Calculated properties

HSE06 hybrid DFT predicts that WCo2Pt(100) (I-4m2, No. 119) (5.5 Å thick film) has a net magnetic moment μ of 1.01 Bohr magnetons per atom.

mBEEF gives ScRh4Ga3 (R-3m, No. 166) a near-Fermi-level density of states (DOS, window half-width ≈ 0.4 eV) of 0.314 states/eV per atom.

r²SCAN+rVV10 predicts that Zr5FeZn4 (P4/mmm) has a net magnetic moment μ of 0.04 Bohr magnetons per atom.

r2SCAN meta-GGA gives Hf2Ti2N3(001) (C2/m, No. 12) (10.1 Å thick film) a work function of 3.50 eV.

r²SCAN+D3(BJ) gives Nb3Mo9S6As2Se16 (P321) (middle pair) a near-Fermi-level density of states (DOS, window half-width ≈ 0.4 eV) of 0.381 states/eV per atom and a pair association energy (negative favors association) of 0.085 eV.

BEEF-vdW gives Ru3PtCu2Al2 (Fmmm, No. 69) a near-Fermi-level density of states (DOS, window half-width ≈ 0.4 eV) of 0.913 states/eV per atom.

v2-sregTM predicts that SrRh2P2 (I4/mmm, No. 139) has a near-Fermi-level density of states (DOS, window half-width ≈ 0.4 eV) of 0.657 states/eV per atom.

DFT-LDA predicts that a 2D sheet of ordered PdSe0.5S1.5 (Pc, No. 7) (thickness of 2 layers) has an electron affinity χ of 4.92 eV.

r2SCAN meta-GGA gives Ba8Pd4Te3S (C2/m, No. 12) an E_f of -1.25 eV atom⁻¹.

DFT (PBEsol) predicts that Sr4Al2Ge2AsP (Pm, No. 6) has a transverse elastic wave velocity in the polycrystal of 2.280 km/s and a Debye temperature (elastic) of 247.6 K.

MS1 predicts that MgZr2Sn(100) (I4/mmm, No. 139) (8.6 Å thick film) has a work function of 3.74 eV.

rVV10 predicts that a Mg-for-In substitution (next to 5 Te) in In4SSe2Te3 (Cm, No. 8) (substitution level 1/12) has a unit-cell edge length a of 7.312 Å, a b lattice parameter of 4.090 Å, a c-axis lattice parameter of 19.95 Å, a mean dopant-site bond length (CN = 5) of 2.895 Å and a per-atom volume change ΔV/V0 of -1.242 %.

r2SCAN meta-GGA predicts that Hf2Zr2Ta3NbSn4 (C2, No. 5) has an atomic volume of 21.0 Å³/atom.

DFT (PBEsol) gives Mn substituting for Ni in NiFe (P63/mmc) (1 in 18) a unit-cell edge length a of 2.472 Å, a c-axis lattice parameter of 8.127 Å, a mean dopant-site bond length (CN = 12) of 2.490 Å and a per-atom volume change ΔV/V0 of -0.070 %.

r2SCAN meta-GGA predicts that a neutral Y vacancy in YPd2Al3 (P6/mmm, No. 191) (cell size N_atoms = 54) has an average outward displacement of the defect's nearest neighbors of 0.011 Å and a maximum host-atom displacement Δr_max of 0.075 Å.

HSE06+D3(BJ) gives a neutral Hf interstitial in Hf3TaSe8 (P-3m1) (36-atom cell, from the pure elements) (remark: doubtful: it includes the strain energy of another functional's geometry) an E_form of -2.11 eV.

r2SCAN meta-GGA predicts that a K-for-Sr substitution in Sr2PdAg (P4/mmm, No. 123) (substitution level 1/16) has a near-Fermi-level density of states (DOS, window half-width ≈ 0.4 eV) of 0.427 states/eV per atom.

PBEsol+DMFT gives CaTi2O4 (Cmcm) a maximum long-time d-shell magnetic moment in the paramagnetic phase of 0.223 Bohr magnetons and a largest instantaneous d-shell moment m_inst of 1.336 Bohr magnetons.

HSE06 hybrid DFT predicts that Nb4SiBi2 (I4/mcm) has a computed band gap Eg of 0.00 eV.

DFT (PBEsol) gives ZrNiBi(110) (F-43m, No. 216) (6.6 Å thick film) a γ_surf of 1.09 J m⁻².

mBEEF gives the (001) surface of YZr4N4 (I4/m) (6.8 Å film) a near-Fermi-level density of states (DOS, window half-width ≈ 0.2 eV) of 0.331 states/eV per atom.

HSE06 hybrid DFT predicts that Sn2Te5(010) (C2/m, No. 12) (8.6 Å thick film) has an electron affinity χ of 3.89 eV.

r2SCAN meta-GGA gives ThZr2O6 (C2/m, No. 12) an atomic volume of 14.7 Å³/atom.

DFT (PBEsol) predicts that V6B3C (C2/m, No. 12) has an aggregate compressional wave velocity VP of 8.758 km/s, a transverse elastic wave velocity in the polycrystal of 4.936 km/s and a Debye temperature (elastic) of 756.4 K.